Calculated properties

| formula | system | functional | potential energy relative to the perfect crystal at 8.04 fs [eV] | potential energy relative to the perfect crystal at 11.33 fs [eV] | potential energy relative to the perfect crystal at 18.08 fs [eV] | potential energy relative to the perfect crystal at 25.28 fs [eV] | potential energy relative to the perfect crystal at 38.17 fs [eV] | potential energy relative to the perfect crystal at 55.1 fs [eV] |
|---|---|---|---|---|---|---|---|---|
| diantimony tritelluride (Sb2Te3) | Sb primary knock-on atom (PKA), tetradymite structure, primary knock-on atom coordinated by 6 Te, 140-atom simulation cell at 0 K with the r2SCAN+rVV10 lattice, Miller-Bravais recoil direction [-0.38 -0.62 1 0.15], 31° from the nearest bond direction, straight-line path passing 1.5 Å from the Te atom 2.6 Å ahead, single 7.57 eV recoil event | r²SCAN molecular dynamics | 0.19 | 0.39 | 1.09 | 2.17 | 3.38 | 2.52 |